Calculated properties

Task: estimate the LAK result for delafossite TaCuN2.
Answer: E_form -0.78 eV/atom

Task: estimate the RPBE result for the bismuth iron aluminum oxide Bi2FeAlO6 (R3) (remark: not the ground state; doubtful: it includes the strain energy of another functional's geometry).
Answer: E_form -1.47 eV/atom

Q: What does DFT (PBE) give for SnCd3Zn2O6 (P3m1)?
A: The E_form is -1.08 eV/atom.

Q: What does DFT (PBEsol) give for Mg3NCl3 (Pm-3m)?
A: The E_form is -1.28 eV/atom.

Q: What does PBE+U give for the sodium cobalt iron fluoride NaCoFeF6 (P4_2nm)?
A: The E_form is -2.66 eV/atom.

Q: What does PET-MAD-S 1.6 (machine-learned potential) give for a two-dimensional (2D) nanosheet of cadmium iodide CdI2?
A: The E_form is -0.86 eV/atom.

Task: estimate the PBE+U result for the yttrium cobalt oxide Y2CoO4 (Cmce).
Answer: E_form -3.09 eV/atom

Task: estimate the DFT-LDA result for Ga3In2P3As2 (Cm) (remark: doubtful: it includes the strain energy of another functional's geometry).
Answer: E_form -0.27 eV/atom